Calculated properties

Fe2MnAl (space group I4mm) by r2SCAN → nearest-neighbour Fe–Fe distance 2.56 Å, first-neighbor distance r(Mn–Al) 2.56 Å
Zr6SnSb2 (space group P-62m) by r2SCAN → first-neighbor distance r(Zr–Sn) 2.82 Å, first-neighbor distance r(Zr–Sb) 2.90 Å
Sc3Hf4 (space group P63/m) by r2SCAN → nearest-neighbour Hf–Hf distance 3.12 Å, first-neighbor distance r(Sc–Hf) 3.16 Å
orthorhombic GdZnInSe3 (space group Cmcm, No. 63) by r2SCAN+rVV10 → first-neighbor distance r(Zn–Se) 2.43 Å, first-neighbor distance r(Gd–Se) 2.88 Å, first-neighbor distance r(In–Se) 3.31 Å